Simulation summary

compound	symmetry	system	method	result	experimental value
Nb10Pb7	P-31m	-	PET-OMat-S (machine-learned potential)	shear modulus (Hill average) 32.70 GPa; Young's modulus (Hill average) 88.03 GPa; elastic constant C11 156.8 GPa; elastic constant C12 90.71 GPa; elastic constant C13 70.29 GPa; elastic constant C33 107.9 GPa	-
CsAgC2	P42/mmc	-	r2SCAN meta-GGA	shear modulus (Hill average) 10.51 GPa; Young's modulus (Hill average) 27.52 GPa; elastic constant C11 131.6 GPa; elastic constant C12 4.79 GPa; elastic constant C13 7.44 GPa	-
BiTaO4	P2/c	keeping the InTaO4 lattice	r2SCAN meta-GGA	shear modulus (Hill average) 32.86 GPa; Young's modulus (Hill average) 88.73 GPa; Poisson's ratio (Hill average) 0.350; longitudinal speed of sound in a polycrystal 3.714 km/s; transverse speed of sound in a polycrystal 1.783 km/s	-
LiBaSrO6At	F-43m	-	GGA-PBEsol	shear modulus (Hill average) 49.07 GPa; Young's modulus (Hill average) 123.5 GPa; elastic constant C11 132.4 GPa; elastic constant C12 61.30 GPa; elastic constant C44 60.89 GPa	-
AgZn5	Cmmm	-	PET-OMat-S (machine-learned potential)	shear modulus (Hill average) 10.51 GPa; Young's modulus (Hill average) 30.08 GPa; Poisson's ratio (Hill average) 0.430; longitudinal speed of sound in a polycrystal 3.321 km/s; transverse speed of sound in a polycrystal 1.160 km/s; elastic Debye temperature 157.8 K	-
Mg2In3	R-3m	-	SevenNet-0 (machine-learned potential)	shear modulus (Hill average) 5.63 GPa; Young's modulus (Hill average) 16.11 GPa; elastic constant C11 44.24 GPa; elastic constant C12 36.71 GPa; elastic constant C13 33.75 GPa; elastic constant C33 52.89 GPa	-
Ga2PAs	R-3m	-	GFN1-xTB (tight binding)	shear modulus (Hill average) 28.46 GPa; Young's modulus (Hill average) 72.50 GPa; elastic constant C11 80.53 GPa; elastic constant C12 30.53 GPa; elastic constant C13 33.08 GPa; elastic constant C33 141.9 GPa	-
CuAgSb2Se4	Pmn21	-	MACE-MPA-0 (machine-learned potential)	shear modulus (Hill average) 12.36 GPa; Young's modulus (Hill average) 32.69 GPa; Poisson's ratio (Hill average) 0.322; longitudinal speed of sound in a polycrystal 2.863 km/s; transverse speed of sound in a polycrystal 1.466 km/s; elastic Debye temperature 164.2 K	-
Au4Co3IrTe8	R-3m	-	SevenNet-l3i5 (machine-learned potential)	shear modulus (Hill average) 12.97 GPa; Young's modulus (Hill average) 36.81 GPa; elastic constant C11 74.38 GPa; elastic constant C12 54.89 GPa; elastic constant C13 72.06 GPa; elastic constant C33 232.8 GPa	-
Ru3Co4Ni	Pm	-	MACE-MPA-0 (machine-learned potential)	shear modulus (Hill average) 123.7 GPa; Young's modulus (Hill average) 314.3 GPa; Poisson's ratio (Hill average) 0.270; longitudinal speed of sound in a polycrystal 6.210 km/s; transverse speed of sound in a polycrystal 3.485 km/s; elastic Debye temperature 501.9 K	-
TiGa3	Pm-3m	keeping the TiAl3 lattice	MACE-MPA-0 (machine-learned potential)	shear modulus (Hill average) 50.79 GPa; Young's modulus (Hill average) 132.7 GPa; elastic constant C11 180.8 GPa; elastic constant C12 80.58 GPa; elastic constant C44 51.25 GPa; Poisson's ratio (Hill average) 0.306	-
Na2Cr2O7	C2/m	-	SevenNet-0 (machine-learned potential)	shear modulus (Hill average) 11.47 GPa; Young's modulus (Hill average) 30.09 GPa; Poisson's ratio (Hill average) 0.312; longitudinal speed of sound in a polycrystal 4.082 km/s; transverse speed of sound in a polycrystal 2.134 km/s; elastic Debye temperature 283.8 K	-
Y2CoTiO6	R-3	-	PET-OMat-S (machine-learned potential)	shear modulus (Hill average) 54.64 GPa; Young's modulus (Hill average) 142.0 GPa; elastic constant C11 248.5 GPa; elastic constant C12 134.4 GPa; elastic constant C13 56.32 GPa; elastic constant C33 145.6 GPa	-
Ni7Au2	P-62m	-	EAM (force field)	shear modulus (Hill average) 22.42 GPa; Young's modulus (Hill average) 63.73 GPa; elastic constant C11 192.6 GPa; elastic constant C12 126.0 GPa; elastic constant C13 84.59 GPa; elastic constant C33 236.0 GPa	-
Ca2SnSe4	Cmmm	-	SevenNet-l3i5 (machine-learned potential)	shear modulus (Hill average) 17.58 GPa; Young's modulus (Hill average) 45.00 GPa; Poisson's ratio (Hill average) 0.280; longitudinal speed of sound in a polycrystal 3.708 km/s; transverse speed of sound in a polycrystal 2.050 km/s; elastic Debye temperature 220.8 K	-
Zr4PtGa	I422	-	PET-OMAD-S (machine-learned potential)	shear modulus (Hill average) 17.84 GPa; Young's modulus (Hill average) 50.92 GPa; elastic constant C11 145.9 GPa; elastic constant C12 109.0 GPa; elastic constant C13 96.19 GPa; elastic constant C33 148.1 GPa	-
wurtzite HgS	-	-	vdW-DF3-opt1	shear modulus (Hill average) 13.19 GPa; Young's modulus (Hill average) 36.78 GPa; energy relative to the P3221 structure 37.74 meV/atom; Poisson's ratio (Hill average) 0.394; longitudinal speed of sound in a polycrystal 3.184 km/s; transverse speed of sound in a polycrystal 1.330 km/s	HgS (cinnabar, P3121): longitudinal speed of sound 2.4 km/s, transverse speed of sound 1.27 km/s
FePtAl	P63/mmc	-	MACE-MPA-0 (machine-learned potential)	shear modulus (Hill average) 40.80 GPa; Young's modulus (Hill average) 113.7 GPa; elastic constant C11 270.1 GPa; elastic constant C12 186.3 GPa; elastic constant C13 99.13 GPa; elastic constant C33 291.5 GPa	-
Ca3AsClBr2	P4/mmm	-	PET-OMat-S (machine-learned potential)	shear modulus (Hill average) 23.57 GPa; Young's modulus (Hill average) 57.67 GPa; elastic constant C11 82.89 GPa; elastic constant C12 12.32 GPa; elastic constant C13 11.28 GPa; elastic constant C33 77.39 GPa	-
Be2STe	I-42d	-	MACE-MPA-0 (machine-learned potential)	shear modulus (Hill average) 46.17 GPa; Young's modulus (Hill average) 113.3 GPa; elastic constant C11 120.3 GPa; elastic constant C12 51.00 GPa; elastic constant C13 42.39 GPa; elastic constant C33 111.1 GPa	-
CsLaCdS3	Cmcm	-	PET-MAD-S 1.6+D3(BJ) (machine-learned potential)	shear modulus (Hill average) 15.40 GPa; Young's modulus (Hill average) 38.52 GPa; Poisson's ratio (Hill average) 0.250; longitudinal speed of sound in a polycrystal 3.256 km/s; transverse speed of sound in a polycrystal 1.879 km/s; elastic Debye temperature 198.8 K	-
VPt4	C2/m	-	PET-OMat-S (machine-learned potential)	shear modulus (Hill average) 82.58 GPa; Young's modulus (Hill average) 221.7 GPa; highest zone-centre vibration of the computed cell 192.7 cm⁻¹; Poisson's ratio (Hill average) 0.343; longitudinal speed of sound in a polycrystal 4.335 km/s; transverse speed of sound in a polycrystal 2.122 km/s	-
Ru2CoPt4Cu	P4/mmm	-	PET-OMat-S (machine-learned potential)	shear modulus (Hill average) 97.31 GPa; Young's modulus (Hill average) 255.3 GPa; elastic constant C11 312.9 GPa; elastic constant C12 196.0 GPa; elastic constant C13 173.2 GPa; elastic constant C33 322.3 GPa	-
Ag2Cu7	P-31m	keeping the Ni2Cu7 lattice	SevenNet-l3i5 (machine-learned potential)	shear modulus (Hill average) 56.76 GPa; Young's modulus (Hill average) 160.7 GPa; elastic constant C11 474.5 GPa; elastic constant C12 313.9 GPa; elastic constant C13 224.1 GPa; elastic constant C33 412.8 GPa	-
Pd3InSn2	P63/mmc	-	PET-OMAD-S (machine-learned potential)	shear modulus (Hill average) 37.68 GPa; Young's modulus (Hill average) 101.5 GPa; highest zone-centre vibration of the computed cell 250.9 cm⁻¹; energy relative to the P6/mmm order with 60% unlike pairs 38.24 meV/atom; Poisson's ratio (Hill average) 0.347; longitudinal speed of sound in a polycrystal 4.157 km/s	-
Fe10SnSi	C2/m	-	SevenNet-l3i5 (machine-learned potential)	shear modulus (Hill average) 36.73 GPa; Young's modulus (Hill average) 100.6 GPa; Poisson's ratio (Hill average) 0.369; longitudinal speed of sound in a polycrystal 4.704 km/s; transverse speed of sound in a polycrystal 2.143 km/s; elastic Debye temperature 312.4 K	-
Zr3NbAl2C2	P-6m2	-	MACE-MPA-0 (machine-learned potential)	shear modulus (Hill average) 80.70 GPa; Young's modulus (Hill average) 201.8 GPa; highest zone-centre vibration of the computed cell 495.5 cm⁻¹; energy relative to the P3m1 order 0.546 meV/atom; Poisson's ratio (Hill average) 0.250; longitudinal speed of sound in a polycrystal 6.603 km/s	-
SrLa2Se2F4	I4/mmm	-	SevenNet-0+D3(BJ) (machine-learned potential)	shear modulus (Hill average) 31.18 GPa; Young's modulus (Hill average) 80.57 GPa; elastic constant C11 113.7 GPa; elastic constant C12 40.67 GPa; elastic constant C13 45.59 GPa; elastic constant C33 91.22 GPa	-
WCuAl	Imma	-	MACE-MPA-0 (machine-learned potential)	shear modulus (Hill average) 94.00 GPa; Young's modulus (Hill average) 246.3 GPa; Poisson's ratio (Hill average) 0.310; longitudinal speed of sound in a polycrystal 5.525 km/s; transverse speed of sound in a polycrystal 2.898 km/s; elastic Debye temperature 404.6 K	-
Hf2NbSi2Ge	Cmmm	-	GGA-PBEsol	shear modulus (Hill average) 42.67 GPa; Young's modulus (Hill average) 116.3 GPa; Poisson's ratio (Hill average) 0.363; longitudinal speed of sound in a polycrystal 4.560 km/s; transverse speed of sound in a polycrystal 2.116 km/s; elastic Debye temperature 277.0 K	-
TaNi3Si5	Imm2	-	MACE-MPA-0 (machine-learned potential)	shear modulus (Hill average) 52.44 GPa; Young's modulus (Hill average) 142.5 GPa; Poisson's ratio (Hill average) 0.359; longitudinal speed of sound in a polycrystal 6.045 km/s; transverse speed of sound in a polycrystal 2.837 km/s; elastic Debye temperature 393.7 K	-
RuAl2	Pnma	-	PET-OMat-S (machine-learned potential)	shear modulus (Hill average) 81.71 GPa; Young's modulus (Hill average) 209.2 GPa; energy relative to the Fddd structure 48.47 meV/atom; Poisson's ratio (Hill average) 0.280; longitudinal speed of sound in a polycrystal 6.634 km/s; transverse speed of sound in a polycrystal 3.667 km/s	-